First-principles data

| Formula | Symmetry | Case | Theory | Remark | Result |
|---|---|---|---|---|---|
| corundum (Al2O3) | - | C at the Al position paired with N at the O position, charge 0, atom: O with 1 C at 1.36 Å and 2 Al at 1.97 to 2.21 Å, 1.4 Å from the defect | HSE06 ΔSCF on r²SCAN geometries | such values missed their lab check | O 1s core-level shift relative to the perfect crystal 1.73 eV |
| amorphous SiO2 with a surface OH density of 4.1 nm⁻² | - | O atom (in C4H8O; bonded to C, and to Si of the surface; accepting an H bond from O) of reacted butanal (inserted into a surface Si-O bond), coverage 0.69 per nm² | r²SCAN ΔSCF on r²SCAN+rVV10 geometries | not checked against measurements; one small patch, and a learned potential made the glass; the surface is metastable, as it has a lower form; other products may be lower | core-level O 1s binding-energy shift (relative to O bonded to C in gaseous butanal) 0.25 eV; initial-state part of the O 1s shift (relative to O bonded to C in gaseous butanal) 1.39 eV; final-state (screening) part of the O 1s shift (relative to O bonded to C in gaseous butanal) -1.14 eV |
| β-Si3N4 | - | O at the N position paired with antisite Si on the N sublattice, charge 0, on the N site with 3 Si at 1.73 to 1.74 Å, atom: O with 3 Si at 1.70 to 1.92 Å, part of the defect | HSE06 ΔSCF on r²SCAN geometries | such values missed their lab check | O 1s core-level binding energy shift relative to substitutional O on the N site in charge state +1 -1.08 eV |
| amorphous Al2O3 capacitor with Mo(110) electrodes and 6.2 excess O atoms per nm² | - | added O atom (bonded to 3 Al at 1.75 to 1.91 Å; 3.5 Å into the amorphous Al2O3 from the electrode's outer plane) at interstitial O (3.5 Å into the amorphous Al2O3 from the electrode's outer plane) in a stack | LAK ΔSCF on r²SCAN geometries | atoms' shifts narrowly missed their lab check; one small model of the interface; the stack has a lower, rebuilt form; includes a wider rearrangement of the stack; the shift's zero is unsure by a few tenths of an eV | O 1s binding energy shift with respect to the average in defect-free amorphous Al2O3 at 3–5.5 Å from the metal -0.29 eV |
| rutile GeO2 | P4_2/mnm, #136 | Ta at the Ge position, charge +1, atom: O with 2 Ge at 1.89 Å and 1 Ta at 1.97 Å, 2.0 Å from the defect | PBEsol ΔSCF on r²SCAN geometries | such values missed their lab check | O 1s core-level shift relative to the perfect crystal 0.51 eV |
| amorphous In-Ga oxide (In:Ga = 1:1) | - | O atom (neighbours Ga at 1.81 Å (which has 4 O), Ga at 1.86 Å (4 O), In at 2.15 Å (6 O); 3.2 Å from the defect) at an O vacancy holding one H (charge +1; as H on metal; the missing O was bonded to 1 In and 2 Ga; nearest metals Ga at 1.7 Å, In at 2.2 Å, Ga at 2.8 Å, In at 3.4 Å and Ga at 3.6 Å) | r²SCAN ΔSCF | not checked against measurements; a learned potential made the glass; includes a lasting rearrangement of the glass; without the cell's charged background, about 0.2 eV higher per unit of positive charge | O 1s core-level binding energy shift relative to the O average in the defect-free film 0.57 eV |
| SiO2 on Si(001) under 1.5% biaxial tension | - | O atom (bonded to 2 Si at 1.60 to 1.62 Å with an angle of 149°; 4.3 Å from the defect's centre; 4.2 Å into the amorphous SiO2 from the interface) at interstitial H (charge -1; 5.3 Å into the amorphous SiO2 from the interface) in a stack | r²SCAN ΔSCF on HSE06 geometries | atoms' shifts narrowly missed their lab check; one small model of the interface | O 1s binding energy shift relative to the average inside the defect-free amorphous SiO2 -0.78 eV |
| SiO2 on 4H-SiC(1-100) | - | O atom (bonded to 1 C at 1.47 Å and 1 Si at 1.65 Å with an angle of 128°; 1.2 Å into the amorphous SiO2 from the interface) in a stack | PBEsol ΔSCF on HSE06 geometries | atoms' shifts narrowly missed their lab check; one small model of the interface | EB − ⟨EB⟩ for O 1s (average taken inside the amorphous SiO2) -0.32 eV; O 1s BE shift due to initial-state effects, relative to the average BE inside the a-SiO2 layer 0.60 eV; final-state contribution to the O 1s core-level shift relative to the mean line inside the amorphous SiO2 -0.92 eV |
| amorphous HfO2 on single-layer MoS2 | - | O atom (bonded to 4 Hf at 2.09 to 2.71 Å; 2.7 Å from the defect's centre; 3.4 Å into the amorphous HfO2 from the interface) at an O dangling bond (backed by one Hf) (charge -1; 2.0 Å into the amorphous HfO2 from the interface) in a stack | HSE06 ΔSCF on HSE06+D3(BJ) geometries | atoms' shifts narrowly missed their lab check; one small model of the interface | O 1s binding energy shift relative to the average inside the defect-free amorphous HfO2 -0.58 eV |
| wurtzite ZnO | - | Li at the Zn position paired with a vacant O site, charge -1, atom: O with 1 Li at 1.90 Å and 3 Zn at 1.93 to 1.94 Å, 1.9 Å from the defect | r²SCAN ΔSCF | such values missed their lab check | O 1s core-level shift relative to the perfect crystal -0.89 eV; O 1s initial-state CLS vs. defect-free bulk -1.00 eV; core-hole screening component of the oxygen 1s XPS chemical shift vs. the defect-free crystal 0.11 eV |
| glassy In2O3 | - | O atom (neighbours In at 2.07 Å (which has 5 O), In at 2.14 Å (5 O), In at 2.18 Å (5 O), In at 2.33 Å (6 O)), defect-free, quenched sample 4 | r²SCAN ΔSCF | not checked against measurements; a learned potential made the glass | O 1s core-level binding energy shift relative to the O average in the defect-free film 0.25 eV |
| amorphous gallium-zinc oxide (1:2 Ga:Zn) | - | O atom (neighbours Ga at 1.80 Å (which has 4 O), Zn at 1.88 Å (4 O), Zn at 1.93 Å (5 O)), defect-free, quenched sample 2 | r²SCAN ΔSCF | not checked against measurements; a learned potential made the glass | O 1s core-level binding energy shift relative to the O average in the defect-free film -0.45 eV |
| amorphous indium-gallium oxide (1:2 In:Ga) | - | O atom (neighbours Ga at 1.89 Å (which has 5 O), Ga at 1.93 Å (5 O), In at 2.05 Å (4 O); 3.0 Å from the defect) at an O vacancy holding two H (charge 0; as two H on metals; the missing O was bonded to 1 In and 2 Ga; nearest metals Ga at 1.9 Å, In at 2.4 Å, In at 3.1 Å, Ga at 3.3 Å and Ga at 3.4 Å) | HSE06 ΔSCF on r²SCAN geometries | not checked against measurements; a learned potential made the glass; includes a lasting rearrangement of the glass | O 1s core-level binding energy shift relative to the O average in the defect-free film -0.72 eV |
| a-HfO2/a-SiO2 MIM structure (TiN(001) electrodes, added O dose of 1.7 × 10¹⁴ atoms/cm²) | - | O atom (bonded to 1 H at 0.99 Å, 1 Si at 1.67 Å and 1 Ti at 2.19 Å; bonded to the added H; 2.1 Å into the amorphous SiO2 from the electrode's outer plane) at interstitial H (2.3 Å into the amorphous SiO2 from the electrode's outer plane) in a stack | LAK ΔSCF on r²SCAN geometries | atoms' shifts narrowly missed their lab check; one small model of the interface; the shift's zero is unsure by a few tenths of an eV; includes this model's interface dipole | O 1s binding energy shift with respect to the average in defect-free amorphous HfO2 at 3–5.5 Å from the metal 2.01 eV |
| amorphous In-Ga oxide (In:Ga = 1:5) | - | O atom (neighbours Ga at 1.84 Å (which has 5 O), Ga at 1.88 Å (5 O), Ga at 1.95 Å (4 O); 2.47 Å from the defect) at an O vacancy holding one H (charge -1; as H on metal; the missing O was bonded to 3 Ga; nearest metals Ga at 2.1 Å, Ga at 2.2 Å, Ga at 2.3 Å, Ga at 3.1 Å and Ga at 3.7 Å) | r²SCAN ΔSCF | not checked against measurements; a learned potential made the glass; metals trap two of the electrons, and in HSE06 such forms are almost never as stable as charge +1; includes a lasting rearrangement of the glass; without the cell's charged background, about 0.2 eV higher per unit of positive charge | O 1s core-level binding energy shift relative to the O average in the defect-free film -0.04 eV |
| amorphous InGaZnO_x (In/Ga/Zn molar ratio 3/1/1) | - | O atom (of a hydroxyl; neighbours In at 2.12 Å (which has 5 O), In at 2.31 Å (6 O); H at 0.979 Å; 0.98 Å from the defect) at interstitial H (charge +1; as a hydroxyl; nearest metals In at 2.5 Å, Ga at 2.6 Å, In at 2.7 Å, In at 2.7 Å and In at 2.8 Å) | HSE06 ΔSCF on r²SCAN geometries | a learned potential made the glass; without the cell's charged background, about 0.2 eV higher per unit of positive charge | O 1s core-level binding energy shift relative to the O average in the defect-free film 1.44 eV |
| amorphous InGaZnO_x (In/Ga/Zn molar ratio 3/1/2) | - | O atom (neighbours Ga at 1.90 Å (which has 4 O), Zn at 1.98 Å (4 O), In at 2.13 Å (5 O); 1.72 Å from the defect) at an O vacancy (charge +2; the missing O was bonded to 3 In and 1 Ga; nearest metals Ga at 2.2 Å, In at 2.3 Å, In at 2.4 Å, In at 2.5 Å and Zn at 3.2 Å) | r²SCAN ΔSCF | not checked against measurements; a learned potential made the glass; without the cell's charged background, about 0.2 eV higher per unit of positive charge | O 1s core-level binding energy shift relative to the O average in the defect-free film 1.00 eV |
| beta-Ga2O3 | C2/m, #12 | Bi at the Ga position, charge +2, on the Ga site with 6 O at 1.94 to 2.07 Å, atom: O with 3 Ga at 1.92 to 2.16 Å and 1 Bi at 2.14 Å, 2.1 Å from the defect | PBEsol ΔSCF on r²SCAN geometries | such values missed their lab check | O 1s XPS chemical shift vs. the equivalent site in the defect-free crystal 1.07 eV; O 1s BE shift referenced to the mean over O sites in the pristine host 1.18 eV |
| amorphous gallium-zinc oxide (2:1 Ga:Zn) | - | O atom (neighbours Ga at 1.90 Å (which has 4 O), Ga at 1.93 Å (5 O), Zn at 2.05 Å (6 O), Zn at 2.12 Å (4 O)), defect-free, quenched sample 1 | HSE06 ΔSCF on r²SCAN geometries | not checked against measurements; a learned potential made the glass | O 1s core-level binding energy shift relative to the O average in the defect-free film -0.26 eV |
| amorphous InGaZnO_x (In/Ga/Zn molar ratio 2/1/1) | - | O atom (neighbours Zn at 1.97 Å (which has 4 O), In at 2.13 Å (5 O), In at 2.19 Å (5 O), In at 2.22 Å (5 O)), defect-free, quenched sample 1 | HSE06 ΔSCF on r²SCAN geometries | not checked against measurements; a learned potential made the glass | O 1s core-level binding energy shift relative to the O average in the defect-free film 0.47 eV |
| amorphous InGaZnO4 cooled from the melt at 270 K/ps | - | O atom (of a hydroxyl; neighbours Ga at 1.89 Å (which has 5 O), In at 2.27 Å (6 O), Ga at 2.31 Å (5 O); H at 1.002 Å; 1.0 Å from the defect) at interstitial H (charge +1; as a hydroxyl; nearest metals Ga at 2.5 Å, Ga at 2.6 Å, Ga at 2.7 Å, In at 2.8 Å and Zn at 2.8 Å) | r²SCAN ΔSCF | a learned potential made the glass; without the cell's charged background, about 0.2 eV higher per unit of positive charge | O 1s core-level binding energy shift relative to the O average in the defect-free film 1.25 eV |
| clean W(110) | - | O atom (in C6H5CoO; bonded to C, and to W of the surface) of the adsorbed product of the step CoCp(CO)2 → Co(C5H5)(CO)* + CO*, coverage 0.88 per nm² | RPBE ΔSCF on r²SCAN+rVV10 geometries | not checked against measurements; the product may have lower forms | core-level O 1s binding-energy shift (relative to O bonded to C in gaseous CoCp(CO)2, after adding the adsorbate-free surface's work function) -3.47 eV |
| m-HfO2 | - | interstitial Ta, charge +1, atom: O with 1 Ta at 2.08 Å and 3 Hf at 2.12 to 2.19 Å, 2.1 Å from the defect | r²SCAN ΔSCF | such values missed their lab check | O 1s XPS chemical shift vs. the equivalent site in the defect-free crystal 0.72 eV; O 1s BE shift referenced to the mean over O sites in the pristine host 0.48 eV; initial-state term of ΔEB(O 1s) (defective minus perfect crystal, same site) 0.89 eV; final-state term of the O 1s CLS (referenced to the equivalent site in the defect-free bulk) -0.17 eV |
| Al2O3/Al0.25Ga0.75N(0001) stack | - | O atom (bonded to 1 Al at 1.87 Å and 2 Ga at 1.96 to 2.01 Å; 0.1 Å from the defect's centre; 1.5 Å into the Al0.25Ga0.75N from the interface at the Ga face (0001) of Al0.25Ga0.75N) at an N vacancy (charge +1; 1.5 Å into the Al0.25Ga0.75N from the interface at the Ga face (0001) of Al0.25Ga0.75N) in a stack | HSE06 ΔSCF | atoms' shifts narrowly missed their lab check; one small model of the interface; the glass has partly ordered; includes a wider rearrangement of the stack; atoms move off their sites | O 1s chemical shift relative to the same atom in the absence of the defect 0.43 eV |